Simulation summary

When the (1 1 0) surface plane of Y<sub>2</sub>CoZn (space group P4/mmm) (t<sub>film</sub> = 9.6 Å) is calculated with HSE06, the DOS within ~0.2 eV of E<sub>F</sub> is 0.554 states/eV per atom, the spin polarization P close to the Fermi level is 0.50 % and the maximum site-projected spin moment is 1.738 μ_B. When the (1 0 0) surface plane of Zr<sub>4</sub>NiGa (space group I422) (t<sub>film</sub> = 6.7 Å) is calculated with LDA, the DOS within ~0.2 eV of E<sub>F</sub> is 1.054 states/eV per atom. When La4Zn4Si3Ge (space group Imm2) is calculated with r2SCAN, the avg. distance from Ge to its 3 NNs is 2.459 angstrom. We ran r2SCAN on a Sb-on-Se substitution (Sb<sub>Se</sub>) (site 2 of 2) in Mg<sub>2</sub>Cd<sub>2</sub>Se<sub>3</sub>Te (space group C2) (1 out of 12) and found that its lattice parameter a is 13.96 angstrom, its unit-cell parameter b is 6.136 angstrom, its lattice constant c is 6.139 angstrom, its average nearest-neighbor distance at the 4-coordinate dopant site is 2.790 angstrom and its relative variation of the volume per atom is 1.438 %. When Ni substituting for Mn in YMnB4 (space group Pbam) (1 in 8) is calculated with PBEsol, the lattice parameter a is 5.880 angstrom, the unit-cell parameter b is 11.38 angstrom, the lattice constant c is 3.355 angstrom, the average nearest-neighbor distance at the 11-coordinate dopant site is 2.292 angstrom and the relative variation of the volume per atom is 0.136 %. When the (0 0 1) surface plane of scheelite-type LiBiF<sub>4</sub> (t<sub>film</sub> = 11.2 Å) is calculated with HSE06, the electron affinity (EA) is 2.81 eV. When the neutral N interstitial (N<sub>i</sub>) in Ru<sub>5</sub>Rh (space group P-6m2) (54-atom host supercell) is calculated with r2SCAN, the DOS within ~0.4 eV of E<sub>F</sub> is 0.872 states/eV per atom. When a (100) film of Hf2TaSi2 (about 14 Å thick (on the ordered crystal's own axes), with Zr for the outermost Hf) is calculated with r2SCAN, the WF is 3.73 eV. When RuFeSi (space group Cmcm) is calculated with LDA, the net magnetic moment μ is 0.55 μ_B/atom. When a Sc-on-Hf substitution (Sc<sub>Hf</sub>) in HfPtSi (space group Pnma) (1 out of 8) is calculated with r2SCAN, the substitution energy E<sub>sub</sub> is -0.21 eV. We ran LDA on N substituting for O (site 1 of 6) in Zr3HfO8 (space group Pmm2) (12.5% N) (remark: doubtful) and found that its computed largest gap near E<sub>F</sub> is 1.619 eV. When a Na-on-Ca substitution (Na<sub>Ca</sub>) in potassium calcium trichloride (space group Cmcm) (1 out of 6) is calculated with MACE-MPA-0 (machine-learned potential), the substitution energy E<sub>sub</sub> is 3.28 eV. We ran r2SCAN+SOC on Zn substituting for Al (5-fold site) in LaCoAl6 (space group P4/mmm) (1 in 24) and found that its substitution energy E<sub>sub</sub> is -0.21 eV. We ran HSE06 on neutral antisite Cd on the Zn sublattice (Cd<sub>Zn</sub>) (site 1 of 2) in CdHgZnS<sub>3</sub> (space group Pmm2) (24-atom host supercell) and found that its computed largest gap near E<sub>F</sub> is 1.673 eV and its computed E<sub>gap</sub> (HOMO-LUMO) is 1.673 eV. We ran PBEsol on the (0 1 0) surface plane of Ti<sub>5</sub>CrN<sub>6</sub> (space group C2/m) (t<sub>film</sub> = 4.4 Å) (remark: not the ground state) and found that its net magnetic moment μ is 0.15 μ_B/atom. When I substituting for Te (site 4 of 4) in NbWMo2Te8 (space group P-6m2) (1 in 32) is calculated with BEEF-vdW (remark: doubtful: the cells may differ in a second way, such as a distortion that only some of them made, so their differences needn't come from the stated change), the DOS within ~0.4 eV of E<sub>F</sub> is 0.375 states/eV per atom.